Simulation summary

Q: What does r2SCAN+SOC give for InAuZr in P6₃mc, hexagonal?
A: The formation energy is -0.58 eV/atom.

Q: What does r2SCAN meta-GGA give for Zn₂Ag₂Cu₂Y in Imm2, orthorhombic?
A: The DOS within ~0.4 eV of EF is 0.409 states/eV per atom, the highest zone-center phonon frequency of the computed cell is 236.6 cm-1 and the energy of mixing ΔE_mix (reference states: YCu₄Zn₂ and YAg₄Zn₂, both in space group I4/mmm) is 30.69 meV/atom.

Q: What does DFT (PBEsol) give for InYNa₂O₄ in P2/m, monoclinic (remark: doubtful)?
A: The mh* (harmonic average over directions) is 1.771 m₀.

Task: estimate the HSE06 hybrid DFT result for NbAlO₄ in Pnc2, orthorhombic (remark: without LO-TO splitting).
Answer: highest phonon wavenumber at q = 0 (without LO–TO splitting) 897 cm-1

Task: estimate the AM05 result for BiHgOS in C2, monoclinic (remark: doubtful: it includes the strain energy of another functional's geometry).
Answer: formation energy -0.60 eV/atom

Q: What does DFT (PBEsol) give for LuAcS₃ in Cmcm, orthorhombic?
A: The transverse elastic wave velocity in the polycrystal is 2.385 km/s and the Debye temperature derived from elastic moduli is 274.8 K.

Q: What does PET-OMat-S (machine-learned potential) give for Al₅ZrY₄ in P4/mmm, tetragonal?
A: The lowest zone-centre optic mode frequency (negative when imaginary) is 66.35 cm-1.

Task: estimate the DFT (PBEsol) result for LuBaO₆Br in P312, trigonal (pressurized to 9 GPa).
Answer: lowest zone-centre optic mode frequency (negative when imaginary) -88.87 cm-1

Q: What does DFT-LDA give for Ba₂GeO₄ in I4/mmm, tetragonal (uniaxially strained by +2% along [001])?
A: The cell volume per atom is 14.3 Å³ per atom.

Task: estimate the r2SCAN meta-GGA result for Ni₆SbAs in Cmmm, orthorhombic (remark: without LO-TO splitting).
Answer: highest phonon wavenumber at q = 0 (without LO–TO splitting) 281 cm-1

Task: estimate the LAK result for Mo₂Ta in P4/nmm, tetragonal (remark: doubtful: it includes the strain energy of another functional's geometry).
Answer: formation energy -0.09 eV/atom

Q: What does HSE06 hybrid DFT give for Mn₃Si in P6₃/mmc, hexagonal (remark: not the ground state; doubtful; without LO-TO splitting)?
A: The highest phonon wavenumber at q = 0 (without LO–TO splitting) is 266 cm-1.

Task: estimate the SOGGA result for PtIrW₂ in P4/mmm, tetragonal.
Answer: cell volume per atom 14.8 Å³ per atom

Task: estimate the r2SCAN meta-GGA result for In2B3Sb5 in R3m (remark: doubtful).
Answer: DOS within ~0.2 eV of EF 0.374 states/eV per atom

Q: What does HISS give for AuRaSF in P4/nmm, tetragonal?
A: The cell volume per atom is 22.1 Å³ per atom.

Task: estimate the r2SCAN meta-GGA result for Pb3Sn3Se2Te4 in C2/m (+1.5% biaxial strain in the (010) plane) (remark: without LO-TO splitting).
Answer: highest phonon wavenumber at q = 0 (without LO–TO splitting) 131 cm-1

Q: What does DFT-LDA give for Hf3VC2Si2 in P3m1?
A: The DOS within ~0.2 eV of EF is 0.535 states/eV per atom, the spin polarisation near the Fermi level is -0.34 % and the maximum spin magnetic moment on a single atom is 0.102 Bohr magnetons.

Task: estimate the DFT (PBEsol) result for TlCs₃F₄ in R3m, rhombohedral ((0001) biaxial strain, ε = -1%).
Answer: cell volume per atom 25.5 Å³ per atom

Q: What does r2SCAN meta-GGA give for GaCu₂Ba in R3̄m, rhombohedral?
A: The formation energy is -0.25 eV/atom.

Q: What does DFT (PBEsol) give for Cd₃Mg₂S₄Te in R3m, rhombohedral?
A: The effective mass of electrons is 0.15 m₀.

Task: estimate the r2SCAN meta-GGA result for Ba2H2Br3Cl in Pm.
Answer: mean nearest-neighbour (NN) separation for bromine 3.143 Å and mean nearest-neighbour (NN) separation for chlorine 2.845 Å

Q: What does DFT-LDA give for Ti3Mo5 in Cmmm?
A: The theoretical bandgap is 0.00 eV.

Q: What does r2SCAN meta-GGA give for GaCuLaCa in F4̄3m, cubic (remark: without LO-TO splitting)?
A: The highest phonon wavenumber at q = 0 (without LO–TO splitting) is 176 cm-1.

Q: What does HSE06 hybrid DFT give for LaAu2Cd in Fm-3m?
A: The DOS within ~0.2 eV of EF is 0.689 states/eV per atom and the mean Fermi velocity ⟨vF⟩ is 6.555 10⁵ m/s.

Q: What does RPA@r2SCAN give for TaSi in P6̄m2, hexagonal?
A: The formation energy is -0.25 eV/atom.

Task: estimate the DFT (PBEsol) result for MoCo2 in Cmcm (at 10 GPa).
Answer: DOS within ~0.2 eV of EF 1.064 states/eV per atom

Q: What does PBEsol+DMFT give for MnCuYGe₂ in I4̄m2, tetragonal (uniaxially strained by +1.5% along [110])?
A: The maximum long-time d-shell magnetic moment in the paramagnetic phase is 3.126 Bohr magnetons and the highest instantaneous on-site magnetic moment of the d electrons is 3.353 Bohr magnetons.

Q: What does CHGNet 0.3.0 (machine-learned potential) give for Ti₆O in P3̄1m, trigonal ([112̄0] axis strained by +2%, remaining dimensions unchanged)?
A: The lowest zone-centre optic mode frequency (negative when imaginary) is -139.5 cm-1.

Task: estimate the DFT (PBEsol) result for Al₂CuAg₃ in Pm, monoclinic.
Answer: cell volume per atom 15.2 Å³ per atom

Task: estimate the DFT-LDA result for Zn₂CaAs₂ in P3̄m1, trigonal ((0001) in-plane biaxial strain of -3%, no out-of-plane cell relaxation).
Answer: mh* (harmonic average over directions) 0.149 m₀

Q: What does DFT (PBEsol) give for BaLiCu2 in R3m?
A: The resistivity ρ at 300 K is 63.4 micro-ohm cm.

Task: estimate the r2SCAN meta-GGA result for Ra2LaMoO6 in Fm-3m.
Answer: formation energy -2.91 eV/atom